formula, method, energy from the start [eV]
"Si: the Si(001) surface with 1 N, 3 P and 2 H added, and 3 Si removed, structure 6327b1", PBEsol, 0.53